Computed values

Within rev-vdW-DF2, the band of the wag of CH2 bonded to two C (mixed with the C-C stretch of CH2 bonded to two C; C-C stretch of CH bonded to two C and Ir; the lower in wavenumber of 2 such; one mode per cell) at the reacting site after the step O-H* + Ir(MeCp)(chd) → O-Ir(chd)* + MeCpH (chd = 1,3-cyclohexadiene) on α-cristobalite SiO2(101) with 4.9 single silanols per nm² (1.6 nm² cell) (remark: not checked against measurements; the product may have lower forms) is found to have an infrared intensity I_⊥ (per cell, field perpendicular to the surface plane) of 0.6 km/mol.
The band of the antisymmetric N-H stretch of NH2 bonded to Hf (the higher in wavenumber of 2 such; one mode per cell) at the reacting site before the step N-HfCl(NH2)2* + NH3 → N-Hf(NH2)3* + HCl (earlier: HfCl4 binds at N-H and loses Cl as HCl, then NH3 replaces the grafted group's Cl with NH2, releasing HCl (twice)) on β-Si3N4(0001) with 6.0 NH2 and 6.0 NH per nm² (1.5 nm² cell) was studied in PBEsol (remark: not checked against measurements; rough, from few k-points), where its IR intensity per cell summed over both in-plane directions equals 1.0 km/mol.
Within PBEsol, the band of the Si-H stretch of SiH bonded to Ge and two Si (one mode per cell) at the reacting site after the step Br* + H* → HBr(g) (at two bonded surface atoms (Ge-Br and Ge-H)) on otherwise hydrogen-terminated Si(110) surface (cell area 1.3 nm²) (remark: not checked against measurements; the product may have lower forms) is found to have an infrared intensity I_⊥ (per cell, field perpendicular to the surface plane) of 6.7 km/mol.
The band of the antisymmetric Si-C stretch of CH3 bonded to Si (mixed with the Al-O stretch of OH bonded to two Al; rock of CH3 bonded to Si; 2 modes per cell) at the reacting site after the step O-H* + SiMe3(NMe2) → O-SiMe3* + HNMe2 on hydroxylated α-Al2O3(0001), with 15.3 bridging OH per nm² (1.4 nm² cell) was studied in PBEsol (remark: not checked against measurements; the product may have lower forms), where its infrared intensity I_⊥ (per cell, field perpendicular to the surface plane) equals 2.1 km/mol.
Within r2SCAN+rVV10, the band of the bend of CH bonded to two C and Ru (mixed with the C-C stretch of CH bonded to two C and Ru; the 3rd highest in wavenumber of 6 such; 2 modes per cell) at the reacting site after the step RuCp2 → Ru(C5H5)* + C5H5* on bare Ir(111) (1.0 nm² cell) (remark: not checked against measurements; the product may have lower forms) is found to have an infrared intensity I_⊥ (per cell, field perpendicular to the surface plane) of 0.5 km/mol.
Within PBEsol, the band of the Zr-O stretch of O bonded to Mo and Zr (mixed with the Mo-O stretch of O bonded to Mo and three Zr; Mo-Cl stretch of Cl bonded to Mo; one mode per cell) at the reacting site after the step MoO2Cl2 → MoO2Cl* + Cl* on adsorbate-free monoclinic ZrO2(-111) (cell area 1.3 nm²) (remark: not checked against measurements; the product may have lower forms; rough, from few k-points) is found to have an IR intensity per cell summed over both in-plane directions of 21 km/mol.
Within rev-vdW-DF2, the band of the in-plane vibration of H bonded to three Ru (2 modes per cell) at the reacting site after the step RuCp2 → C10H9Ru* + H* (RuCp2 dissociates at a C-H bond of a ring) on bare Ru(0001) (1.0 nm² cell) (remark: not checked against measurements; the product may have lower forms) is found to have an infrared intensity I_⊥ (per cell, field perpendicular to the surface plane) of 0.3 km/mol.
Within PBEsol, the band of the bend of CH bonded to two C and two Mo (mixed with the C-C stretch of CH bonded to two C and two Mo; the 3rd highest in wavenumber of 7 such; 2 modes per cell) at the reacting site before the step C5H5* + H* → CpH (earlier: CpH dissociates at a bond to H) on bare Mo(110) (1.1 nm² cell) (remark: not checked against measurements) is found to have an infrared intensity I_⊥ (per cell, field perpendicular to the surface plane) of 0.2 km/mol.
Within r2SCAN+rVV10, the band of the symmetric N-H stretch of weakly hydrogen-bonded NH2 bonded to Al (2 modes per cell) at the reacting site before the step N-H* + N-Hf(NH2)3* → (N)2Hf(NH2)2* + NH3 (earlier: HfCl4 binds at N-H and loses Cl as HCl, then NH3 replaces the grafted group's Cl with NH2, releasing HCl (three times)) on saturated AlN(10-10) with one Al–NH2 bond per topmost Al and one N–H bond per topmost N (cell area 0.9 nm²) (remark: not checked against measurements) is found to have an infrared intensity I_⊥ (per cell, field perpendicular to the surface plane) of 13 km/mol.